[HSE] Mg2CdHgTe4 (space group I-4), As substituting for Te, 1 in 16 (remark: doubtful): net spin moment of the cell = 0.989 μB
[SCAN+rVV10] TaMo2SnS8 (space group P-6m2), point defect V_S^{×} (site 4 of 4), relative to the pure elements, supercell of 36 atoms (remark: doubtful: it includes the strain energy of another functional's geometry): formation energy = 2.9 eV